Pd3Mo [Pmmn, No. 59] was studied in DFT-r2SCAN, where its Drude plasma frequency equals 4.34 eV, its √⟨v_F²⟩ equals 4.02 ×10⁵ m/s, its ρ_0λ product equals 11.1 ×10⁻¹⁶ Ω m², its plasma frequency along the direction where it is lowest equals 2.73 eV, its largest principal plasma frequency equals 6.31 eV and its resistivity scaling figure of merit ρλ for the best axis equals 5.13 ×10⁻¹⁶ Ω m².

Within DFT-r2SCAN, Ni2Co [Cmcm, No. 63] is found to have a Drude plasma frequency of 6.77 eV, a √⟨v_F²⟩ of 4.63 ×10⁵ m/s, a ρ_0λ product of 6.90 ×10⁻¹⁶ Ω m², a plasma frequency along the direction where it is lowest of 6.65 eV, a largest principal plasma frequency of 6.83 eV and a resistivity scaling figure of merit ρλ for the best axis of 6.45 ×10⁻¹⁶ Ω m².

Pt5RhFe2 [Pbam, No. 55] was studied in DFT-r2SCAN, where its Drude plasma frequency equals 5.38 eV, its √⟨v_F²⟩ equals 5.09 ×10⁵ m/s, its ρ_0λ product equals 9.96 ×10⁻¹⁶ Ω m², its plasma frequency along the direction where it is lowest equals 5.24 eV, its largest principal plasma frequency equals 5.49 eV and its resistivity scaling figure of merit ρλ for the best axis equals 9.33 ×10⁻¹⁶ Ω m².

Within DFT-r2SCAN, GaV2Nb [P4/mmm, No. 123] is found to have a Drude plasma frequency of 2.69 eV, a √⟨v_F²⟩ of 4.01 ×10⁵ m/s, a ρ_0λ product of 28.2 ×10⁻¹⁶ Ω m², a plasma frequency along the direction where it is lowest of 2.39 eV, a largest principal plasma frequency of 3.21 eV and a resistivity scaling figure of merit ρλ for the best axis of 20.0 ×10⁻¹⁶ Ω m².

CuNb5 [P4/mmm, No. 123] was studied in DFT-r2SCAN, where its Drude plasma frequency equals 5.88 eV, its √⟨v_F²⟩ equals 4.76 ×10⁵ m/s, its ρ_0λ product equals 7.28 ×10⁻¹⁶ Ω m², its plasma frequency along the direction where it is lowest equals 4.63 eV, its largest principal plasma frequency equals 6.42 eV and its resistivity scaling figure of merit ρλ for the best axis equals 6.02 ×10⁻¹⁶ Ω m².

Ca2FeGe2 [C2/m] was studied in DFT-r2SCAN, where its Drude plasma frequency equals 0.68 eV, its √⟨v_F²⟩ equals 1.63 ×10⁵ m/s, its ρ_0λ product equals 184 ×10⁻¹⁶ Ω m², its plasma frequency along the direction where it is lowest equals 0.56 eV, its largest principal plasma frequency equals 0.78 eV and its resistivity scaling figure of merit ρλ for the best axis equals 136 ×10⁻¹⁶ Ω m².

Within DFT-r2SCAN, InNi4Sr [F-43m, No. 216] is found to have a Drude plasma frequency of 3.12 eV, a √⟨v_F²⟩ of 3.39 ×10⁵ m/s, a ρ_0λ product of 17.9 ×10⁻¹⁶ Ω m² and a transport spin polarisation of -22 %.

FeMgY [C2/m, No. 12] was studied in DFT-r2SCAN, where its Drude plasma frequency equals 3.18 eV, its √⟨v_F²⟩ equals 3.55 ×10⁵ m/s, its ρ_0λ product equals 19.8 ×10⁻¹⁶ Ω m², its plasma frequency along the direction where it is lowest equals 2.79 eV, its largest principal plasma frequency equals 3.70 eV and its resistivity scaling figure of merit ρλ for the best axis equals 15.4 ×10⁻¹⁶ Ω m².